Task: estimate the r2SCAN ΔSCF on r2SCAN+rVV10 geometries result for an O atom (bonded to C, and to Si of the surface) of intact adsorbed tBuCOOH on surface of dried amorphous SiO$_{2}$, with exposed Si atoms under strain and 1.4 free OH per square nanometre (coverage = 0.69/nm2) (remark: its lab check passed, but had no case like this; one small patch, and a learned potential made the glass; the surface is metastable, as it has a lower form; at best metastable, as a reacted form is lower).
Answer: core-level O 1s binding energy (from the vacuum level of the adsorbate-free surface, calibrated to one measured line) 539.74 eV, core-level O 1s binding-energy shift (relative to the substrate's own line) 1.57 eV, initial-state part of the O 1s shift (relative to the substrate's own line) 1.74 eV and final-state (screening) part of the O 1s shift (relative to the substrate's own line) -0.17 eV